- Mn3Co4As4 (P-43m, no. 215): a learned potential, Reuss's bound at 300 K, on a structure that the potential relaxed and DFT didn't MLFF Reuss bound on the bulk modulus at T = 300 K 101.8 GPa